hybrid DFT (HSE06) run on Cd₅S₃Te₂ (I4̄m2, tetragonal), ε_[001] = -2.25%, uniaxial finished: mean transverse strain = 0.894 %
DFT (r2SCAN) run on GeIKO₆ (P312, trigonal), ε_[11̄00] = +2.4%, uniaxial finished: mean transverse strain = -0.759 %